At the DFT-PBEsol level, SiC3 in P-4m2 (remark: doubtful: the cell and its end members may not have kept one structure) shows a ΔE_mix vs. Fd-3m Si and Fd-3m C of 424.0 meV per atom.